BeNaKGeCl6 in R3, no. 146 / rSCAN / calculated band-gap energy 4.6 eV
FeBaSeO6 in P312, no. 149 / DFT-HSE06 / calculated band-gap energy 3.0 eV
ordered Ga0.25Al0.75P in Pmm2, no. 25, +0.75% biaxial strain in the (100) plane / DFT-HSE06 / calculated band-gap energy 2.2 eV
PdIrLa in Imma, no. 74, +3% biaxial strain in the (001) plane / DFT-HSE06 / calculated band-gap energy 0.0 eV
SrB2F8 in P-3m1, no. 164 / DFT-HSE06 / calculated band-gap energy 10.3 eV
AlCo2Si2 in P-3m1, no. 164 / DFT-r2SCAN / calculated band-gap energy 0.0 eV
MoMg3N3 in Cmcm, no. 63, +1.6% biaxial strain in the (001) plane / DFT-PBEsol / calculated band-gap energy 0.0 eV
ordered CdS0.5Se0.5 in P3m1, no. 156, +1.12% shear strain between [11-20] and [1-100] / HSE06@PBE / calculated band-gap energy 1.5 eV
β-PbO in Pbcm, +2.4% biaxial strain in the (100) plane / DD-RSH-CAM / calculated band-gap energy 3.3 eV; vs measured: unstrained PbO (massicot (β), Pbcm): band gap = 2.8 eV (approximate value)
C5FeO5 in C2/c, no. 15, +2.4% biaxial strain in the (100) plane / optB88-vdW / calculated band-gap energy 3.6 eV
face-centered cubic gold, +2.4% uniaxial strain along [110], other dimensions held / DFT-r2SCAN / calculated band-gap energy 0.0 eV; vs measured: unstrained Au (Fm-3m): band gap = 0 eV (a metal, no gap)
MoPbSe4 in P-1, no. 2 / BEEF-vdW / calculated band-gap energy 0.0 eV
Ga5Ni2Pt2Ru in P4mm, no. 99, at 6 GPa / DFT-HSE06 / calculated band-gap energy 0.0 eV
AgAu4Sb in Cmmm, no. 65 / DFT-r2SCAN / calculated band-gap energy 0.0 eV
ScGa2AlN4 in I-4 / DD-RSH-CAM / calculated band-gap energy 4.6 eV
Sn4MgSe5 in I4/m, no. 87 / DFT-HSE06 / calculated band-gap energy 0.6 eV
PdAsSe in P213, no. 198 / DFT-PBEsol / calculated band-gap energy 0.0 eV
OsSrF6 in R-3m, no. 166, on the lattice of BaOsF6 / DFT-r2SCAN / calculated band-gap energy 0.6 eV
In4Al3NAs6 in R3m, +4.5% biaxial strain in the (0001) plane, other dimensions held / DFT-HSE06 / calculated band-gap energy 0.0 eV
SnGe5 in P21/m, +1.5% biaxial strain in the (001) plane / DFT-HSE06 / calculated band-gap energy 0.0 eV
TeAsI in P21/m, -1.2% biaxial strain in the (100) plane / CAM-B3LYP / calculated band-gap energy 3.4 eV
WCoFe6 in Fmmm / OFR2 / calculated band-gap energy 0.0 eV
Ag3Sn5 in Cm / HISS / calculated band-gap energy 0.0 eV
Kr in Fm-3m / DD-r2SCANH / calculated band-gap energy 12.1 eV; vs measured: Kr (solid, Fm-3m): band gap = 11.62 eV (4.2 K, exciton absorption series limit)